Q: What does r²SCAN+rVV10 give for a top Sc atom (originally bonded to 5 O) carrying 2 Me2amd (the surface has 2 H on its O atoms; Me2amd = N,N'-dimethylacetamidinate) on clean Sc2O3(111) surface of the bixbyite phase (1.67 nm² cell) (remark: a state may be metastable)?
A: The Bader charge of the Sc atom is 2.10 e, the total Bader charge of the ligands is -1.47 e, the outward displacement of the Sc atom is 0.53 Å, the length of the Sc atom's shortest bond to the surface is 1.98 Å and the number of the Sc atom's remaining bonds to the surface is 4.